Calculated properties

compound & space group & case & method & low-frequency dielectric constant used as input to AMSET & effective PO phonon energy ħω_PO [meV] \\
\hline
LaWN3 & R3c & temperature: 600, bands: hse06, carriers: holes, doping: 19 & phonons at Γ and the response to a field (r²SCAN) & 73.5 & 67 \\